S8 Zr5 [R-3m] by r²SCAN -> average DOS within approximately ±0.4 eV of the Fermi level 0.360 states/eV per atom
Sc4Si3 [I-43d] by rev-vdW-DF2 -> average DOS within approximately ±0.4 eV of the Fermi level 0.532 states/eV per atom
Nb5 Se4 [I4/m], substitutional lithium impurity at the niobium site (7-fold site), substituted fraction x = 1/15 by optB88-vdW -> average DOS within approximately ±0.4 eV of the Fermi level 0.479 states/eV per atom
WRu2Zn [Fm-3m], neutral Zn-on-W antisite, 32-atom cell by vdW-DF3-opt1 -> average DOS within approximately ±0.4 eV of the Fermi level 0.408 states/eV per atom